rVV10 predicts that C₆H₆TlIO₂ (P1̄) (at the lattice parameters of C₆H₆AlIO₂) has a mh* (harmonic average over directions) of 3.531 m_e.
SOGGA11 gives Br₃CF₃Ge (C2/m) (at the lattice parameters of CCl₃F₃Ge) a mh* (harmonic average over directions) of 2.245 m_e.
GLLB-SC gives CSe2 (P42/mnm) (at 1.5 GPa) (remark: doubtful) a mh* (harmonic average over directions) of 0.675 m_e.
r2SCAN+D3(BJ) predicts that the strontium bismuth oxide SrBi₂O₄ (C2/m) (remark: doubtful) has a mh* (harmonic average over directions) of 1.875 m_e.
MN15-L gives the rubidium calcium rhodium fluoride RbCaRhF₆ (F4̄3m) (remark: doubtful) a mh* (harmonic average over directions) of 4.981 m_e.
SCAN+rVV10 gives the magnesium mercury zinc sulfide Mg₂HgZnS₄ (I4̄2m) a mh* (harmonic average over directions) of 0.485 m_e.
DFT (r2SCAN) predicts that CuO₈S₂Sc (C2/m) (remark: doubtful) has a mh* (harmonic average over directions) of 7.978 m_e.
r2SCAN+SOC predicts that MgGa2SnN4 (Pmm2) has a mh* (harmonic average over directions) of 0.333 m_e.
SG4 predicts that TeO3 (R-3c) (-2.4% uniaxial strain along [0001]) has a mh* (harmonic average over directions) of 2.459 m_e, an elastic strain energy of 3.921 meV atom⁻¹ and a σ (uniaxial, tension positive) of -4.334 GPa.
DFT-PBEsol gives Ba3RhC3N3 (P63/m) (at 4 GPa) a mh* (harmonic average over directions) of 1.098 m_e.
mBJ gives the tin phosphide Sn₃P₄ (P4̄3m) ((111) biaxial strain, ε = +0.8%) a mh* (harmonic average over directions) of 0.389 m_e and a median optical excitation energy of 4.000 eV.
r2SCAN+D3(BJ) gives C₅H₄N₂O₂ (P2₁/m) (remark: doubtful) a mh* (harmonic average over directions) of 7.942 m_e.
DFT (LDA) predicts that Cl₂H₁₀N₂O₄Si₃ (P1̄) (remark: doubtful) has a mh* (harmonic average over directions) of 4.164 m_e.
rev-vdW-DF2 predicts that Ga4Se3S (P63mc) (+2.4% uniaxial strain along [1-100]) has a mh* (harmonic average over directions) of 0.218 m_e, an elastic strain energy of 3.424 meV atom⁻¹ and a σ (uniaxial, tension positive) of 1.997 GPa.
DFT (r2SCAN) predicts that the cadmium mercury zinc sulfide Cd₂HgZnS₄ (Pm) ((001) biaxial strain, ε = -1.5%) has a mh* (harmonic average over directions) of 0.363 m_e, an elastic strain energy of 3.189 meV atom⁻¹ and an average in-plane stress (tensile positive) of -1.321 GPa.
rVV10 gives PbSnSe2 (Amm2) a mh* (harmonic average over directions) of 0.171 m_e.
DFT (LDA) gives C₂HCl₅ (Pnma) (ε_[001] = +1.6%, uniaxial) a mh* (harmonic average over directions) of 3.796 m_e.
DFT (LDA) gives C₁₂H₈AgN₅O₃ (C2) (at 1 GPa) a mh* (harmonic average over directions) of 3.334 m_e.
DFT (LDA) predicts that C2H7N3O2 (P-1) has a mh* (harmonic average over directions) of 3.389 m_e.
rev-vdW-DF2 predicts that B₂O₉S₂ (C2) (at 3 GPa) has a mh* (harmonic average over directions) of 2.429 m_e.
DFT-PBEsol predicts that FHHgO (Pmn2₁) (remark: doubtful: the gap is so narrow that the bands may be inverted) has a mh* (harmonic average over directions) of 1.311 m_e.
LAK predicts that Au₂BiK₄P (Amm2) (remark: doubtful) has a mh* (harmonic average over directions) of 1.289 m_e.
LAK predicts that Ba5SrTi4O14 (Amm2) (at 1.5 GPa) (remark: doubtful) has a mh* (harmonic average over directions) of 1.453 m_e.
r2SCAN+D3(BJ) predicts that CI₄ (Cmc2₁) has a mh* (harmonic average over directions) of 1.066 m_e.
AM05 gives tetragonal CaO₃Ti (ε_[110] = +0.75%, uniaxial) (remark: doubtful) a mh* (harmonic average over directions) of 1.888 m_e.
DFT-PBEsol gives CdZn5Se2Te4 (P3m1) (on the lattice of MgZn5Se2Te4) (remark: doubtful: the gap is so narrow that the bands may be inverted) a mh* (harmonic average over directions) of 0.228 m_e.
AM05 predicts that the magnesium lanthanum lutetium oxide MgLaLuO₄ (Aem2) (remark: doubtful) has a mh* (harmonic average over directions) of 1.820 m_e.
WC predicts that the rubidium barium rhodium fluoride RbBaRhF₆ (F4̄3m) (remark: doubtful) has a mh* (harmonic average over directions) of 6.052 m_e.
DFT-PBEsol gives the hafnium zirconium platinum antimonide HfZr₂Pt₄Sb₄ (I4̄2m) a mh* (harmonic average over directions) of 0.485 m_e.
DFT (LDA) gives Cu₂MgS₂Se₂Si (C2) a mh* (harmonic average over directions) of 0.464 m_e.
DFT (r2SCAN) predicts that MnZnF4 (P-1) (remark: not the ground state; doubtful) has a mh* (harmonic average over directions) of 3.957 m_e.
DFT (LDA) predicts that GeO₃Pb (Pmmn) (remark: doubtful) has a mh* (harmonic average over directions) of 1.922 m_e.